Calculated properties

formula, case, method, remark, result
amorphous HfO2 surface with an OH density of 6.7 nm⁻², "reaction O-H* + Hf(NMe2)4 → O-Hf(NMe2)3* + HNMe2 (Hf(NMe2)4 = tetrakis(dimethylamido)hafnium) at a full inhibitor layer of iodoethane (bound by EtI → C2H5* + I*; 1.7 per nm²), surface cell area 1.19 nm², p = 10 Pa", transition-state theory on rev-vdW-DF2//r2SCAN+rVV10, not checked against measurements; crowded by its periodic images; one patch of a glass that a learned potential made; other bonds change too; with estimated vibrations, "log10 of the net rate per site in s⁻¹, ignoring competing reactions (150 °C) 4.1; log10 of the net rate per site in s⁻¹, ignoring competing reactions (250 °C) 4.1; log10 of the net rate per site in s⁻¹, ignoring competing reactions (350 °C) 4.0"
"NiSi2 thermal ALD with alternating NiCl2 and SiH4 pulses, NiCl2 first, on Si-terminated NiSi2(111)", "doses: 10 Pa for 2 s then 100 Pa for 10 s, with 5 s purges", a mean-field microkinetic model on rev-vdW-DF2 (worse than guessing on published processes), "this model missed its lab check; growth from the precursor alone may be false; some by-products' volatility is assumed; saturation is unsure, as dense layers rebuild the surface; unlimited, CVD-like growth from an endless supply of gas, off the film's composition; the amount may depend on the film's assumed reach", net Ni growth per cycle (400 °C) 21 atoms/nm²; net Si growth per cycle (400 °C) 10 atoms/nm²
low quartz (SiO2), "Se_O center, charge -1, spin 1/2, about C1 symmetry, nucleus: Se with 2 Si at 2.15 to 2.43 Å, part of the defect, 2.43 Å from the atom with the most spin", HSE06, this charge is never the stable one; the isotropic part lacks core polarization; in a test radical the isotropic part was over 25% off the all-electron value, isotropic ⁷⁷Se hyperfine coupling a 217 MHz; axial ⁷⁷Se hyperfine coupling b (A∥ = a + 2b) 125 MHz
amorphous In-Ga oxide (In:Ga = 2:1), "O atom (bonded to 3 In and 1 Ga at 2.05 to 2.24 Å), defect-free, quenched sample 1", r2SCAN with semicore states, such values missed their lab check; a learned potential made the glass, quadrupole coupling C_Q of ¹⁷O -1.98 MHz
surface reaction Al(CH3CH(CH2)CH3)2(ads) → Al(CH3CH(CH2)CH3)(ads) + CH3CH(CH2)CH3(ads) on IrAl(110) with Al/Ir termination, -, rev-vdW-DF2, this method missed its lab check, activation barrier from the adsorbed reactant 0.45 eV
a free-standing (001) film of 6 cation layers cut from polar orthorhombic (Pca21) Hf0.5Zr0.5O2, "polar axis c, Hf and Zr in alternate planes, 1×2 cell, with 2 × (OH⁻ added on the positive face and H⁺ added on the negative face), doped with 1 Sr for Hf and 1 O vacancy per 53 Å² cell, dopants in the outermost cation layer at the polarization's positive face", r2SCAN on r2SCAN+rVV10 geometries, the same calculation in r2SCAN+rVV10 missed its lab check; includes a lasting rearrangement of the host; the doped film is only metastable with the dopants in the middle, segregation energy from the film's middle (negative if favorable) -1.251 eV per Sr
Ru(0001) (clean surface), "reaction [C2H5O]* + HfI4 → I* + [C2H5O]HfI3 at a full inhibitor layer of ethanol (bound by EtOH → C2H5O* + ½ H2; 5.7 per nm²), less one molecule per cell,, 1.57 nm² periodic slab model", rev-vdW-DF2//r2SCAN+rVV10, "not checked against measurements; a lower path may exist; from a constrained structure, not a true saddle; the top may be a constrained point on the way into the layer", transition-state energy (relative to the separated reactants) -0.04 eV
the reaction HCl* → Cl* + H* on N/Ti-terminated TiN(100), -, harmonic transition-state theory on r2SCAN+rVV10//rev-vdW-DF2, "the same calculation in rev-vdW-DF2 missed its lab check on barriers; no saddle, as the path falls straight to the products; a reactant or product has no intact minimum", "log10 of the backward rate constant in s⁻¹ (300 °C, per site at unit coverages) 0.6"
a free-standing (011) film of 8 cation layers cut from polar orthorhombic (Pca21) Hf0.5Zr0.5O2, "polar axis c, Hf and Zr in alternate planes, with 4 H2O taken up on each face per 37 Å² cell", one-shot HSE06 on r2SCAN+rVV10 orbitals and geometries, not checked against measurements, energy of the crystal that it was cut from relative to the bulk monoclinic (P21/c) phase 66.1 meV per cation
trifluoroacetylacetone (enol) adsorbed on β-Si3N4(0001) with 6.0 NH2 and 6.0 NH per nm², "coverage 0.67 per nm², intact", ωB97M-V//r2SCAN+rVV10, "not checked against measurements; at best metastable, as a reacted form is lower in r2SCAN+rVV10", adsorption energy (negative if bound) -0.60 eV
gaseous WOCl3(OH2), name: aquatrichlorooxotungsten, ωB97M-V//ωB97X-D3(BJ), not checked against measurements; a ground state's spin is unsure, adiabatic electron affinity 1.98 eV
the gas-phase dissociative ionization e⁻ + IrFCl → IrCl⁺ + F + 2 e⁻, -, ωB97M-V//ωB97X-D3(BJ), not checked against measurements, thermochemical threshold energy at 0 K 13.65 eV